Computed values

compound  symmetry  system  method  CBM depth below vacuum [eV]
(001)-oriented CsTl2NbTe4 surface  I-42m, no. 121  t_film = 13.5 Å  HSE06  3.4